Computed values

| Compound | Space group | Method | Result |
|---|---|---|---|
| trigonal Ba<sub>2</sub>Sr<sub>4</sub>N<sub>3</sub>I<sub>3</sub> | P-3m1 | r²SCAN + SOC | valence-band spin splitting 0.00 meV; valence-band spin-splitting constant 0.00 eV Å; conduction-band spin splitting 0.00 meV; linear spin-splitting coefficient of the conduction band 0.00 eV Å |
| monoclinic sodium silver fluoride NaAg<sub>5</sub>F<sub>6</sub> | C2/m | r²SCAN + SOC | valence-band spin splitting 0.00 meV; valence-band spin-splitting constant 0.00 eV Å; conduction-band spin splitting 0.00 meV; linear spin-splitting coefficient of the conduction band 0.00 eV Å |
| monoclinic C<sub>20</sub>H<sub>8</sub>N<sub>2</sub>S<sub>4</sub> | P2<sub>1</sub> | r²SCAN + SOC | valence-band spin splitting 0.00 meV; conduction-band spin splitting 0.00 meV |
| monoclinic KF·4H<sub>2</sub>O | P2<sub>1</sub>/c | r²SCAN + SOC | valence-band spin splitting 0.00 meV; valence-band spin-splitting constant 0.00 eV Å; conduction-band spin splitting 0.00 meV; linear spin-splitting coefficient of the conduction band 0.00 eV Å |
| monoclinic ordered CsIn<sub>0.5</sub>Al<sub>0.5</sub>Se<sub>2</sub> | C2 | r²SCAN + SOC | valence-band spin splitting 6 meV; conduction-band spin splitting 0.00 meV |
| rhombohedral Cs<sub>2</sub>Mg(SeO<sub>3</sub>)<sub>2</sub> | R-3m | r²SCAN + SOC | valence-band spin splitting 0.00 meV; valence-band spin-splitting constant 0.00 eV Å; conduction-band spin splitting 0.00 meV; linear spin-splitting coefficient of the conduction band 0.00 eV Å |
| rhombohedral NaV<sub>3</sub>O<sub>6</sub>(SO<sub>4</sub>)<sub>2</sub> | R32 | r²SCAN + SOC | valence-band spin splitting 0.00 meV; conduction-band spin splitting 1 meV |
| C9H9BrN2O4 | P-1 | r²SCAN + SOC | valence-band spin splitting 0.00 meV; valence-band spin-splitting constant 0.00 eV Å; conduction-band spin splitting 0.00 meV; linear spin-splitting coefficient of the conduction band 0.00 eV Å |
| monoclinic Na<sub>2</sub>CaI<sub>2</sub>Br<sub>2</sub> | C2/m | r²SCAN + SOC | valence-band spin splitting 0.00 meV; valence-band spin-splitting constant 0.00 eV Å; conduction-band spin splitting 0.00 meV; linear spin-splitting coefficient of the conduction band 0.00 eV Å |
| rhombohedral ordered Rb<sub>0.75</sub>K<sub>0.25</sub>TlCl<sub>2</sub> | R-3m | r²SCAN + SOC | valence-band spin splitting 0.00 meV; valence-band spin-splitting constant 0.00 eV Å; conduction-band spin splitting 0.00 meV; linear spin-splitting coefficient of the conduction band 0.00 eV Å |
| triclinic Y<sub>2</sub>Ge<sub>2</sub>O<sub>7</sub> | P-1 | r²SCAN + SOC | valence-band spin splitting 0.00 meV; valence-band spin-splitting constant 0.00 eV Å; conduction-band spin splitting 0.00 meV; linear spin-splitting coefficient of the conduction band 0.00 eV Å |
| Cu(CO)(HSO₄) | P2₁/c | r²SCAN + SOC | valence-band spin splitting 0.00 meV; valence-band spin-splitting constant 0.00 eV Å; conduction-band spin splitting 0.00 meV; linear spin-splitting coefficient of the conduction band 0.00 eV Å |